Computed values

At the DD-r2SCAN level, a Ni-on-Zr substitution in monoclinic ZrO2 [No. 14] (μ_tot(q = +1) = 1 μB, μ_tot(q = 0) = 2 μB) (remark: the same atoms are lower as another defect; such values missed their lab check) shows a free-to-bound emission linewidth at 0 K (electron capture in charge state +1) of 0.64 eV.
At the r2SCAN meta-GGA level, a complex of an Al vacancy and a Ca-on-Al substitution in aluminum nitride AlN (total spin moment of 2 μB in the -2 charge state and 1 μB in the -3 charge state, with a metastable structure in the -2 charge state) (remark: the pair isn't bound at some charges; such values missed their lab check) shows a free-to-bound emission linewidth at 0 K (electron capture in charge state -2) of 0.49 eV and a 0 K emission peak width (FWHM) for capture of a VBM hole by the -3 charge state of 0.40 eV.
According to HSE06 hybrid DFT, a Cu-on-B substitution in c-BN (total spin moment of 2 μB in the 0 charge state and 1 μB in the -1 charge state, with a metastable structure in the 0 charge state) (remark: such values missed their lab check) has a free-to-bound emission linewidth at 0 K (electron capture in charge state 0) of 0.47 eV.
At the r2SCAN meta-GGA level, Ru on Cd's site in zinc-blende CdTe [F-43m] (net spin 0 μB at charge +2 and 1 μB at charge +1) (remark: such values missed their lab check) shows a free-to-bound emission linewidth at 0 K (electron capture in charge state +2) of 0.11 eV.
According to HISS, a complex of O in an interstitial position and Si on the C site in 4H-SiC (quasi-cubic C site, spin moment 1 μB in charge state +3 and 0 μB in charge state +2) (remark: one charge is never the lowest (negative U); such values missed their lab check) has a free-to-bound emission linewidth at 0 K (electron capture in charge state +3) of 0.44 eV.
According to HSE06 hybrid DFT, a complex of substitutional Se and substitutional S in Si (μ_tot(q = +2) = 0 μB, μ_tot(q = +1) = 1 μB) (remark: such values missed their lab check) has a free-to-bound emission linewidth at 0 K (electron capture in charge state +2) of 0.05 eV and a 0 K emission peak width (FWHM) for capture of a VBM hole by the +1 charge state of 0.06 eV.
According to HSE06 hybrid DFT, a complex of H in an interstitial position and Ga on the As site in gallium arsenide GaAs (μ_tot(q = 0) = 1 μB, μ_tot(q = -1) = 0 μB) (remark: such values missed their lab check) has a free-to-bound emission linewidth at 0 K (electron capture in charge state 0) of 0.17 eV and a 0 K emission peak width (FWHM) for capture of a VBM hole by the -1 charge state of 0.12 eV.
At the r2SCAN meta-GGA level, a complex of a Zr-on-Si substitution and an As-on-Si substitution in low quartz (SiO2) (μ_tot(q = 0) = 1 μB, μ_tot(q = -1) = 0 μB) (remark: one charge is never the lowest (negative U); such values missed their lab check) shows a free-to-bound emission linewidth at 0 K (electron capture in charge state 0) of 0.64 eV and a 0 K emission peak width (FWHM) for capture of a VBM hole by the -1 charge state of 0.56 eV.
At the r2SCAN meta-GGA level, a complex of H in an interstitial position and a Ba-on-Hf substitution in m-HfO2 (μ_tot(q = -2) = 1 μB, μ_tot(q = -3) = 0 μB) (remark: one charge is never the lowest (negative U); such values missed their lab check) shows a free-to-bound emission linewidth at 0 K (electron capture in charge state -2) of 0.64 eV.
At the DD-r2SCAN level, a complex of a P-on-Si substitution and a Ge-on-Si substitution in beta-Si3N4 [No. 176] (μ_tot(q = -2) = 1 μB, μ_tot(q = -3) = 0 μB) (remark: it has rearranged away from the named sites; one charge is never the lowest (negative U); the pair isn't bound at some charges; such values missed their lab check) shows a 0 K emission peak width (FWHM) for capture of a VBM hole by the -3 charge state of 0.66 eV.
At the HISS level, a Fe-on-B substitution in cubic BAs (μ_tot(q = 0) = 5 μB, μ_tot(q = -1) = 4 μB) (remark: the spin is unsure; such values missed their lab check) shows a free-to-bound emission linewidth at 0 K (electron capture in charge state 0) of 0.09 eV and a 0 K emission peak width (FWHM) for capture of a VBM hole by the -1 charge state of 0.09 eV.
At the HISS level, a Ge-on-Al substitution in α-Al2O3 (μ_tot(q = +1) = 0 μB, μ_tot(q = 0) = 1 μB) (remark: one charge is never the lowest (negative U); such values missed their lab check) shows a 0 K emission peak width (FWHM) for capture of a VBM hole by the 0 charge state of 0.90 eV.
At the DD-r2SCAN level, a complex of an In vacancy and a Mg-on-Zn substitution in monoclinic indium gallium zinc oxide InGaZnO4 [No. 10] (ordered cation arrangement, at the In site with 6 O nearest neighbours, mean distance 2.19 Å, net magnetization 1 μB in charge state -2 and 0 μB in charge state -3) (remark: the same atoms are lower as another defect; the pair isn't bound at some charges; such values missed their lab check) shows a 0 K emission peak width (FWHM) for capture of a VBM hole by the -3 charge state of 0.50 eV.
At the DD-r2SCAN level, a Ti-on-Mg substitution in magnesium oxide MgO (μ_tot(q = +2) = 0 μB, μ_tot(q = +1) = 1 μB) (remark: such values missed their lab check) shows a 0 K emission peak width (FWHM) for capture of a VBM hole by the +1 charge state of 0.77 eV.
At the DD-r2SCAN level, N on O's site in bixbyite In2O3 [Ia-3] (net spin 1 μB at charge +2 and 0 μB at charge +1) (remark: one charge is never the lowest (negative U); the host also self-traps holes; such values missed their lab check) shows a 0 K emission peak width (FWHM) for capture of a VBM hole by the +1 charge state of 0.50 eV.
At the HISS level, an Ag-on-Ga substitution in gallium phosphide GaP (μ_tot(q = -1) = 1 μB, μ_tot(q = -2) = 0 μB) (remark: such values missed their lab check) shows a free-to-bound emission linewidth at 0 K (electron capture in charge state -1) of 0.15 eV and a 0 K emission peak width (FWHM) for capture of a VBM hole by the -2 charge state of 0.14 eV.
According to DD-r2SCAN, a complex of a N interstitial and a Fe-on-Ga substitution in gallium nitride GaN (μ_tot(q = 0) = 4 μB, μ_tot(q = -1) = 3 μB) (remark: such values missed their lab check) has a 0 K emission peak width (FWHM) for capture of a VBM hole by the -1 charge state of 0.37 eV.
According to DD-r2SCAN, an Al vacancy in aluminum arsenide AlAs (total spin moment of 2 μB in the +1 charge state and 3 μB in the 0 charge state, with a metastable structure in the +1 charge state) (remark: the same atoms are lower as another defect; may be a broken-symmetry spin state; the spin is unsure; such values missed their lab check) has a free-to-bound emission linewidth at 0 K (electron capture in charge state +1) of 0.14 eV.
At the DD-r2SCAN level, a B-on-Ge substitution in alpha-quartz GeO2 [No. 152] (total spin moment of 2 μB in the +1 charge state and 1 μB in the 0 charge state, with a metastable structure in the +1 charge state) (remark: the same atoms are lower as another defect; such values missed their lab check) shows a free-to-bound emission linewidth at 0 K (electron capture in charge state +1) of 0.66 eV.
According to HISS, Ga on Hf's site next to a vacancy of O in HfZrO4 [Pc] (on the O site with 2 Hf + 1 Zr neighbours at a mean 2.11 Å, net spin 1 μB at charge 0 and 0 μB at charge -1) (remark: one charge is never the lowest (negative U); one vibration describes it poorly; the host also self-traps holes; such values missed their lab check) has a 0 K emission peak width (FWHM) for capture of a VBM hole by the -1 charge state of 0.48 eV.
According to HSE06 hybrid DFT, a complex of the vacancy and substitutional O in cubic diamond (C) (μ_tot(q = -1) = 3 μB, μ_tot(q = -2) = 2 μB) (remark: the spin is unsure; a lower electronic state was found; such values missed their lab check) has a 0 K emission peak width (FWHM) for capture of a VBM hole by the -2 charge state of 0.31 eV.
According to DD-r2SCAN, a Mn-on-Si substitution in orthorhombic Si2N2O [No. 36] (μ_tot(q = +1) = 2 μB, μ_tot(q = 0) = 3 μB) (remark: such values missed their lab check) has a free-to-bound emission linewidth at 0 K (electron capture in charge state +1) of 0.62 eV.
At the HISS level, a Co-on-Al substitution in rhombohedral LaAlO3 [No. 167] (μ_tot(q = -1) = 3 μB, μ_tot(q = -2) = 2 μB) (remark: such values missed their lab check) shows a 0 K emission peak width (FWHM) for capture of a VBM hole by the -2 charge state of 0.53 eV.
According to DD-r2SCAN, Bi on Y's site in cubic Y2O3 [Ia-3] (on the Y site with 6 O neighbours at a mean 2.28 Å, net spin 1 μB at charge -1 and 0 μB at charge -2, in a metastable form at charge -1) (remark: one charge is never the lowest (negative U); the host also self-traps holes; such values missed their lab check) has a 0 K emission peak width (FWHM) for capture of a VBM hole by the -2 charge state of 0.45 eV.